Simulation summary

HgZn2Te3 (Cc)
functional: MACE-MPA-0 (machine-learned potential)
lowest optical-branch frequency at the BZ center (negative for an imaginary mode): 28.13 cm-1

AsSeCl, v$_{\mathrm{Cl}}^{0}$ in a sheet, simulation box of 36 atoms
functional: r2SCAN
largest atomic spin magnetic moment: 0.070 μB

BTO (C2/m, monoclinic), H$_{\mathrm{i}}^{0}$, simulation box of 30 atoms
functional: r2SCAN
maximum atomic displacement in the host lattice: 0.927 Å

V$_{2}$FeS$_{4}$ (C2/m, monoclinic)
functional: TM
remark: doubtful: it includes the strain energy of another functional's geometry
mixing energy relative to V$_{3}$S$_{4}$ and Fe$_{3}$S$_{4}$ in the C2/m structure: 29.86 meV per atom

TaW$_{3}$N$_{4}$ (Pmm2, orthorhombic), Sn$_{\mathrm{W}}$ (site 2 of 3), substitution level 1/12
functional: r2SCAN
a-axis lattice constant: 2.880 Å
lattice parameter b: 2.938 Å
lattice parameter c: 10.06 Å
mean distance between the dopant and its 6 nearest neighbours: 2.404 Å
ΔV/V (per-atom volumes): 3.114 %

Sc$_{2}$Pd$_{3}$PtZn$_{3}$ (Cm, monoclinic)
functional: PBEsol
volume per atom: 15 Å^3/atom

BaFe$_{2}$Al$_{9}$ (P6/mmm, hexagonal), Al$_{\mathrm{Fe}}^{0}$, 24-atom supercell, elemental reference states
functional: r2SCAN
remark: doubtful: it includes the strain energy of another functional's geometry
ΔE$_{f}$: 1.7 eV

IrNi$_{4}$ (100) (I4/m, tetragonal), 8.4 Å thick layer
functional: r2SCAN
remark: doubtful
work function: 4.8 eV

Sr$_{2}$CaMgCu$_{4}$P$_{4}$ (C2/m, monoclinic)
functional: LDA
remark: doubtful: it includes the strain energy of another functional's geometry
ΔE$_{f}$: -0.8 eV atom⁻¹

YNiZnSi2 (I-4m2), (100) surface, 7.8 Å film
functional: r2SCAN
N(E) within ~0.2 eV of E$_{F}$: 0.488 states/eV per atom

FeGa$_{5}$ (I4/mcm, tetragonal), Pt$_{\mathrm{Fe}}$, substitution level 1/8
functional: r2SCAN
N(E) within ~0.4 eV of E$_{F}$: 0.400 states/eV per atom
spin polarization around the Fermi energy: -38.45 %
total magnetic moment per cell: 10.47 μB
largest atomic spin magnetic moment: 1.874 μB

manganese aluminum (100) (Pmma, orthorhombic), 14.9 Å thick layer
functional: HSE06
remark: doubtful: it includes the strain energy of another functional's geometry
γ$_{surf}$: 1.2 J/m2

ordered Sc$_{3}$In$_{0.5}$Ga$_{0.5}$ (P4/mmm, tetragonal)
functional: r2SCAN+SOC
N(E) within ~0.4 eV of E$_{F}$: 1.359 states/eV per atom

CuO (I4/m)
functional: HSE06
N(E) within ~0.2 eV of E$_{F}$: 0.413 states/eV per atom

FrK$_{2}$H$_{3}$ (11$\bar{2}$0) (P$\bar{3}$m1, trigonal), 8.3 Å thick layer
functional: HSE06
computed minimum vertical band gap: 3.183 eV

TiCoSi (P4/nmm, tetragonal), Ti$_{\mathrm{Si}}^{0}$, simulation box of 24 atoms
functional: r2SCAN
N(E) within ~0.4 eV of E$_{F}$: 0.691 states/eV per atom

Li$_{2}$MgBr$_{4}$ (Cmmm, orthorhombic), Bi$_{\mathrm{Mg}}$, substitution level 1/8
functional: AM05
total magnetic moment per cell: 1 μB

LiIrBi$_{2}$O$_{6}$ (R3, rhombohedral), Si$_{\mathrm{Bi}}$ (site 2 of 2), substitution level 1/6
functional: r2SCAN+SOC
remark: doubtful: it includes the strain energy of another functional's geometry
substitution energy E$_{sub}$: -2.8 eV

Nb5Co6Pt (Immm)
functional: HSE06
remark: doubtful: it includes the strain energy of another functional's geometry
ΔE$_{f}$: 0.2 eV atom⁻¹

orthorhombic SiS2 (Ibam), Rh substituting for Si, 25% Rh
functional: PBEsol+SOC
computed max. energy gap near E$_{F}$: 0.910 eV
computed energy gap between occupied and unoccupied states: 0.167 eV

TiSn$_{2}$PtSe$_{8}$ (P3m1, trigonal), v$_{\mathrm{Sn}}^{0}$ (site 2 of 2), 36-atom supercell, elemental reference states
functional: LDA
remark: doubtful: it includes the strain energy of another functional's geometry
ΔE$_{f}$: 3.9 eV

Sc$_{3}$SiSe$_{2}$ (010) (Immm, orthorhombic), 10.8 Å thick layer
functional: r2SCAN
computed E$_{gap}$: 0.0 eV

SrYPb$_{6}$ (Fm$\bar{3}$m, cubic)
functional: HSE06
volume per atom: 30 Å^3/atom

Ti$_{8}$C$_{5}$ (R$\bar{3}$m, rhombohedral), Ta$_{\mathrm{Ti}}$ (3-fold site), substitution level 1/16
functional: LDA
remark: doubtful: it includes the strain energy of another functional's geometry
substitution energy E$_{sub}$: 0.2 eV

chromium gallium carbide (11$\bar{2}$0) (R3m, rhombohedral), 7.1 Å thick layer
functional: PBEsol
net spin moment: 0.4 μB/atom

In$_{2}$Ga$_{3}$P$_{4}$As (Cm, monoclinic)
functional: HSE06
ΔE$_{f}$: -0.4 eV atom⁻¹

TaNb$_{2}$Se$_{6}$H$_{3}$ (Cm, monoclinic)
functional: optB88-vdW
remark: doubtful
m$_{e}$*: 0.71 mₑ

CuAl$_{5}$ (101) (P4/mmm, tetragonal), 5.4 Å thick layer
functional: LDA
computed E$_{gap}$: 0.0 eV

Fe$_{3}$RhCo$_{2}$ (110) (P4/mmm, tetragonal), 4.0 Å thick layer
functional: PET-OMat-S (machine-learned potential)
γ$_{surf}$: 2.1 J/m2

BeHg$_{2}$Te$_{3}$ (100) (Cmc2$_{1}$, orthorhombic), 19.6 Å thick layer
functional: LDA
EA: 4.4 eV

β-lithium aluminium hydride
functional: r2SCAN
remark: doubtful
lattice parameter c: 10.28 Å

ditungsten trinitride, sheet
functional: r2SCAN
N(E) within ~0.4 eV of E$_{F}$: 0.352 states/eV per atom